First-principles data

AuPt in P4/mmm (superlattice, 1/1 stacking) was studied in vdW-DF2, where its electronic density of states near the Fermi level (within about 0.4 eV) equals 1.100 states/eV per atom, its isotropically averaged Drude plasma energy equals 5.985 eV, its Drude plasma frequency for light polarized in the basal plane equals 6.265 eV, its Drude plasma frequency for light polarized along c equals 5.381 eV, its product of resistivity and electron mean free path, averaged over directions equals 9.747 10⁻¹⁶ Ω m² and its basal-plane resistivity scaling figure of merit (ρ_0λ) equals 8.644 10⁻¹⁶ Ω m².
Within r2SCAN+D3(BJ), 4Hb-TaS2 in P63/mmc is found to have an electronic density of states near the Fermi level (within about 0.4 eV) of 0.512 states/eV per atom.